Ti5Co (P63/mmc) by DFT (r2SCAN) => interband contribution to ε2 at 0.5 eV 77, interband contribution to ε2 at 0.75 eV 68, interband contribution to ε2 at 1 eV 58, interband contribution to ε2 at 1.25 eV 41, interband contribution to ε2 at 1.5 eV 34, interband contribution to ε2 at 2 eV 20
LaNi2Al (R-3m) by DFT (r2SCAN) => interband contribution to ε2 at 3 eV 11, interband contribution to ε2 at 5 eV 5.7
NbW6Mo (Cmmm) by DFT (r2SCAN) => V/N 16.1 Å3/atom
AmReH9 (P63/mmc) by DFT (r2SCAN) => V/N 8.6 Å3/atom
Ta2BSb (P63/mmc) by DFT (r2SCAN) => colour parameter L* 75, colour parameter a* 5, CIELAB yellow-blue coordinate b* 5, chroma C* 7
TlMnCrCl6 (P312) by hybrid DFT (HSE06) => maximum absolute site-projected moment within Mn spheres 4.50 Bohr magnetons, maximum absolute site-projected moment within Cr spheres 2.78 Bohr magnetons
C18H34N4O6 (P-1) by r²SCAN+rVV10 => per-atom electron population of the occupied C(2p) states 2.8, carbon 2p band centre (filled states only, valence band top at zero) -4.35 eV, per-atom electron population of the occupied H(1s) states 0.7, hydrogen 1s band centre (filled states only, valence band top at zero) -4.81 eV, per-atom electron population of the occupied O(2p) states 4.7, oxygen 2p band centre (filled states only, valence band top at zero) -2.51 eV
FeAl12 (Im-3) by DFT (r2SCAN) => per-atom electron population of the occupied Fe(3d) states 7.1, centroid of the occupied Fe 3d PDOS (EF = 0) -2.33 eV, per-atom electron population of the occupied Al(3p) states 2.1, centroid of the occupied Al 3p PDOS (EF = 0) -4.38 eV
Pd14ZnBi (P4/mmm) by DFT (r2SCAN) => plasma energy 3.75 eV, Fermi-surface rms average of vF 2.74 ×10⁵ m/s, resistivity–mean free path product (ρλ) 11.1 ×10⁻¹⁶ Ω m², lowest free-carrier plasma energy 3.55 eV, ħω_p (max) 3.84 eV, electrical resistivity times electron mean free path (ρ·λ) for transport along the best axis 10.8 ×10⁻¹⁶ Ω m²
YRhP (I41md) by DFT (r2SCAN) => plasma energy 3.73 eV, Fermi-surface rms average of vF 4.75 ×10⁵ m/s, resistivity–mean free path product (ρλ) 17.2 ×10⁻¹⁶ Ω m², lowest free-carrier plasma energy 2.95 eV, ħω_p (max) 4.07 eV, electrical resistivity times electron mean free path (ρ·λ) for transport along the best axis 14.3 ×10⁻¹⁶ Ω m²
TaW7 (R-3m) by DFT (r2SCAN) => V/N 16.1 Å3/atom
CaLa2Se4 (I-42d) by r²SCAN+rVV10 => Pugh's ratio B/G 1.85, speed of sound (longitudinal) 4.30 km/s, shear wave velocity 2.41 km/s, average acoustic velocity 2.68 km/s, Debye temperature 269 K, κL,min 0.58 W/m·K